Simulation summary

An In atom (neighbours O at 2.05, 2.11, 2.12, 2.27 and 2.33 Å; nearest metal Zn at 3.10 Å; 2.47 Å from the defect) at interstitial H (charge 0; as H on metal; nearest metals Zn at 1.8 Å, Zn at 2.4 Å, Ga at 2.4 Å, In at 2.5 Å and In at 2.9 Å) in InGaZnO4 in the amorphous state was studied in LAK on r2SCAN geometries (remark: a learned potential made the glass; the isotropic part lacks core polarization; this form is never the stable one in HSE06), where its isotropic hyperfine parameter a for In-115 equals -90.0 MHz, its principal value of A(¹¹⁵In) with the smallest magnitude equals -83.0 MHz, its intermediate-magnitude principal value of the ¹¹⁵In hyperfine tensor equals -92.0 MHz and its principal value of A(¹¹⁵In) with the largest magnitude equals -95.0 MHz.